Simulation summary

1. dipolar dissociation (DD) channel e⁻ + CH2BrI → H⁻ + [CHBrI]⁺ + e⁻ (gas phase): CCSD(T)//ωB97X-D3(BJ) (remark: not checked against measurements) reaction threshold energy from thermochemistry at 0 K 11.28 eV
2. the gas-phase dissociative ionization e⁻ + ZrCl4(OMe2) → ZrCl4⁺ + Me2O + 2 e⁻: ωB97M-V//ωB97X-D3(BJ) (remark: not checked against measurements) reaction threshold energy from thermochemistry at 0 K 12.06 eV
3. Ir(O)H2 + O⁻ channel of DEA to gaseous IrO2H2: B2GP-PLYP-D3(BJ)//ωB97X-D3(BJ) (remark: not checked against measurements) reaction threshold energy from thermochemistry at 0 K 3.61 eV
4. electron-induced heterolytic cleavage of gas-phase FeS into the Fe cation and the S anion: B2GP-PLYP-D3(BJ)//ωB97X-D3(BJ) (remark: not checked against measurements; a ground state's spin is unsure) reaction threshold energy from thermochemistry at 0 K 8.64 eV
5. NiH + I⁻ channel of DEA to gaseous NiHI: PBE0-D3(BJ)//ωB97X-D3(BJ) (remark: not checked against measurements) reaction threshold energy from thermochemistry at 0 K -0.63 eV
6. the gas-phase dissociative ionization e⁻ + MoCp(NH2) → Mo(NH2)⁺ + Cp + 2 e⁻: r²SCAN-D4//ωB97X-D3(BJ) (remark: not checked against measurements) reaction threshold energy from thermochemistry at 0 K 10.36 eV
7. IrF2Cl + F⁻ channel of DEA to gaseous IrF3Cl: ωB97M-V//ωB97X-D3(BJ) (remark: not checked against measurements) reaction threshold energy from thermochemistry at 0 K 0.03 eV
8. ionizing electron–IrO2(OH) collision in the gas phase that yields the IrO2 cation, a neutral OH fragment and 2 free electrons: CCSD(T)//ωB97X-D3(BJ) (remark: not checked against measurements; some of this molecule's thresholds have a large triples correction) reaction threshold energy from thermochemistry at 0 K 13.92 eV
9. the gas-phase dissociative ionization e⁻ + Si(OH)2 → Si(OH)⁺ + OH + 2 e⁻: CCSD(T)//ωB97X-D3(BJ) (remark: not checked against measurements) reaction threshold energy from thermochemistry at 0 K 12.00 eV
10. gas-phase ion-pair formation e⁻ + OtBu → tBu⁺ + O⁻ + e⁻, parent molecule: tert-butoxyl radical: ωB97M-V//ωB97X-D3(BJ) (remark: not checked against measurements) reaction threshold energy from thermochemistry at 0 K 9.12 eV
11. the gas-phase dissociative ionization e⁻ + GaCl2(dmae) → GaCl2⁺ + dmae + 2 e⁻, dmae: 2-dimethylaminoethoxo: B2GP-PLYP-D3(BJ)//ωB97X-D3(BJ) (remark: not checked against measurements) reaction threshold energy from thermochemistry at 0 K 13.13 eV
12. gas-phase dissociative electron attachment e⁻ + SnMe(OH) → Sn(OH)⁻ + CH3: CCSD(T)//ωB97X-D3(BJ) (remark: not checked against measurements) reaction threshold energy from thermochemistry at 0 K 1.60 eV